As on Se's site in Sr3CaSe4 [Cmmm] was studied in the study of a defect (r²SCAN+rVV10, against HSE06's band edges), where its defect's formation energy in mid-gap, under the growth that favours it equals 0.67 eV.